Simulation summary

compound, space group, case, theory, remark, surface energy σ [J/m²]
AlNi2Mg, Fm-3m, "(1 1 0) face, t_film = 8.3 Å", PET-OMat-S (machine-learned potential), -, 1.35
TlBr, P63/mmc, "(10-10) surface, 11.6 Å film", r2SCAN+rVV10+SOC, -, 0.21
SnAu2, I4/mmm, "(1 0 1) face, t_film = 13.6 Å", PET-OMat-S (machine-learned potential), -, 0.55
VSnO4, I41md, "(110) surface, 6.9 Å film", PBEsol, doubtful, 0.77
Co5Fe2Ti, I4/mmm, "(1 0 0) face, t_film = 9.6 Å", PBEsol, doubtful, 2.65
NbGe, P213, "(0 0 1) face, t_film = 12.7 Å", LDA, doubtful: it includes the strain energy of another functional's geometry, 1.97
alpha-Rb2Te, Pnma, "(010) surface, 8.2 Å film", r2SCAN, -, 0.26
Au3Ag3Al2, P-62m, "(10-10) surface, 12.5 Å film", MS-PBEl, doubtful: it includes the strain energy of another functional's geometry, 1.14
PtCoGe4, R-3m, "(11-20) face, t_film = 8.1 Å", BEEF-vdW, doubtful: it includes the strain energy of another functional's geometry, 0.81
Sr2TeBr2, P-3m1, "(11-20) face, t_film = 4.7 Å", WC, doubtful: it includes the strain energy of another functional's geometry, 0.37
Ti8Nb, I4/mmm, "(110) surface, 18.4 Å film", r2SCAN, -, 1.81
Sn6AuNi, C2/m, "(1 0 0) face, t_film = 9.4 Å", LDA, -, 0.80
Cu2BaSi, Pmmn, "(1 0 0) face, t_film = 4.2 Å", PET-OMat-S (machine-learned potential), -, 0.76
InAg2, I41/amd, "(1 0 1) face, t_film = 8.2 Å", HSE06, doubtful: it includes the strain energy of another functional's geometry, 0.81
Ni5Fe2, C2/m, "(1 0 0) face, t_film = 5.0 Å", PBEsol, -, 2.63
RuNbO4, P-421m, "(100) surface, 9.6 Å film", r2SCAN, -, 1.48
Ag2K, P63/mmc, "(10-10) face, t_film = 14.9 Å", r2SCAN, -, 0.33
Ni3Co3W2, R32, "(10-10) face, t_film = 3.9 Å", MACE-MPA-0 (machine-learned potential), -, 2.49
ZrFeRhGa, F-43m, "(110) surface, 6.5 Å film", r2SCAN, -, 1.71
AgScY2, P4/mmm, "(1 1 0) face, t_film = 4.9 Å", SevenNet-0 (machine-learned potential), -, 0.72
Al2Mo, Cmcm, "(0 0 1) face, t_film = 9.2 Å", PBEsol, -, 2.41
Rb4OBr2, I4/mmm, "(100) surface, 8.1 Å film", LDA, -, 0.25
PdRuLaSi2, I-4m2, "(1 0 0) face, t_film = 10.3 Å", r2SCAN+SOC, doubtful: it includes the strain energy of another functional's geometry, 1.62
HgZn2S2Se, P3m1, "(11-20) surface, 6.0 Å film", HISS+SOC, doubtful: it includes the strain energy of another functional's geometry, 0.39